Computed values

Crystal; Space group; System; Functional; Remark; Result
kagome Fe3Sn2; -; -; DFT (r2SCAN); -; "bandwidth of hyperbolic dispersion 0.00 eV; C* value in CIELAB colour space 7; CIE 1976 lightness (L*) 80; a* (redness/greenness) -2; CIELAB b* 6; minimum plasma energy over polarizations 3.54 eV"
tetragonal Zn2GeTe4; I-4, #82; -; DFT (r2SCAN); -; "modulus of rigidity (G) 21 GPa; Young's modulus 53 GPa"
cubic In7GaP8; F-43m, #216; -; r2SCAN, static, by perturbation theory; -; "maximum co-polarised NLO coefficient d in the static limit 78.60 pm/V; static Kurtz–Perry effective NLO coefficient dKP 57.53 pm/V"
tetragonal Al2BiSb; I-42d, #122; temperature: 300, grain: 50; r2SCAN+rVV10; -; "maximum directional lattice thermal conductivity at 300 K from the Boltzmann transport equation with r2SCAN 18.97 W m⁻¹ K⁻¹; mean κ_lat at 300 K with no phonon–isotope scattering (r2SCAN phonon BTE) 18.40 W m⁻¹ K⁻¹; four-phonon scattering rate of heat-carrying phonons normalized to their total rate at 300 K (Boltzmann equation, r2SCAN functional) 14.9 %; thermal-conductivity-weighted median phonon mean free path at 300 K from r2SCAN BTE calculations 318.4 nm; aa component of the lattice thermal conductivity tensor at 300 K (BTE with r2SCAN force constants) 18.97 W m⁻¹ K⁻¹; κL along b at 300 K (r2SCAN, phonon BTE) 18.97 W m⁻¹ K⁻¹"
Mg2Cu; Fddd; -; DFT (r2SCAN); -; "modulus of rigidity (G) 34 GPa; Young's modulus 85 GPa"
Ruddlesden-Popper Ba4Zr3S10; I4/mmm, #139; -; hybrid DFT (HSE06); -; calculated bandgap energy 1.19 eV
tetragonal BaLa2ZnO5; I4/mcm, #140; -; hybrid DFT (HSE06); -; "300 K lattice thermal conductivity (LTC) along a from the Peierls–Boltzmann equation using HSE06 2.00 W m⁻¹ K⁻¹; HSE06 phonon thermal conductivity in the b direction at 300 K from Boltzmann transport theory 2.00 W m⁻¹ K⁻¹; lattice thermal cond. κ_latt ∥ c (T = 300 K, HSE06, Boltzmann eq.) 2.23 W m⁻¹ K⁻¹; phonon MFP at 50% of cumulative κL at 300 K from the HSE06 Boltzmann transport equation 10.7 nm; direction-averaged LTC in the isotopically pure limit at 300 K (phonon BTE at the HSE06 level) 2.08 W m⁻¹ K⁻¹; proportion of heat-carrying phonon scattering due to 4-phonon interactions at 300 K (Peierls-Boltzmann equation, HSE06 hybrid functional) 13.8 %"
orthorhombic Y3Sb2Te(010); Immm, #71; -; r2SCAN+rVV10; -; surface energy 0.70 J/m2
orthorhombic Cu2HgSiTe2Se2(111); Fmm2, #42; -; DFT (r2SCAN); -; surface energy 0.33 J/m2
orthorhombic Rb3InSb2; Ibam, #72; -; DFT (r2SCAN); -; "mass density 3.87 g/cm^3; ΔE vs. competing phases -15 meV per atom; atomization energy per atom 2.20 eV atom⁻¹"
hexagonal Zr3O; P6_322, #182; -; DFT (r2SCAN); -; "middle principal plasma frequency normalised by the highest 0.56; solar absorptance of a flat surface 45 %; visible light transmission (VLT) at 10 nm film thickness 20 %; plasmonic FOM (−Re ε/Im ε) at 633 nm 0.00; 633 nm reflectivity 52 %; ΔR between polarizations at 633 nm 7 points"
hexagonal Mg2Zr3O8(0001); P6_3mc, #186; -; DFT (r2SCAN); may be polar; surface energy 1.00 J/m2
wolframite indium tantalate; P2/c, #13; -; Boltzmann equation in r2SCAN; -; "coherence fraction κC/(κP + κC) at 300 K from r2SCAN BTE calculations 2.60 %; lattice thermal conductivity anisotropy ratio κ_max/κ_min at 300 K (BTE, r2SCAN) 1.68; 300 K lattice thermal conductivity (LTC) in the lowest-κ direction from r2SCAN Boltzmann transport calculations 9.53 W m⁻¹ K⁻¹; average relative linewidth ⟨Γ/ω⟩ at 300 K from the r2SCAN phonon Boltzmann equation 1.42 %; Tr(κL)/3 at 300 K from DFT (r2SCAN) and the Boltzmann transport equation 12.75 W m⁻¹ K⁻¹"
monoclinic Li2SiSe3; Cc, #9; -; r2SCAN+rVV10; -; incompressibility 33 GPa
orthorhombic CaAg2Ga(101); Pnma, #62; -; DFT (r2SCAN); -; E_vac − EF 2.93 eV
cubic Ga3AlSb4; P-43m, #215; -; G₀W₀@r2SCAN; -; "electron energy at the onset of rapid impact ionization from G0W0 4.67 eV; calculated G0W0 band gap used for the impact ionization rates 1.12 eV; onset energy of fast impact ionization for holes (G0W0) 4.2 eV; one-shot GW lifetime of electrons 15 eV above the bottom of the conduction band 0.47 fs"